Sm6Ge3Se14 in P3, #143 by r2SCAN+rVV10 => incompressibility 63 GPa